acetone adsorbed on Si(100)-(2×1), with one OH and one H on each dimer, and every OH on the same side of the row (adsorbed without dissociation, 0.85/nm²) was studied in HSE06-D3//r²SCAN+rVV10 (remark: not checked against measurements; at best metastable, as a reacted form is lower in r2SCAN+rVV10), where its adsorbate binding energy E_b (more negative = stronger binding) equals -0.72 eV. Within RPBE-D3//r²SCAN+rVV10, pyridine adsorbed on dried amorphous SiO2, with strained, exposed Si and 1.4 free OH per nm² (adsorbed without dissociation, 0.69/nm²) (remark: the same calculation in r2SCAN+rVV10 missed its lab check; one small patch, and a learned potential made the glass; the surface is metastable, as it has a lower form) is found to have an adsorbate binding energy E_b (more negative = stronger binding) of -1.65 eV.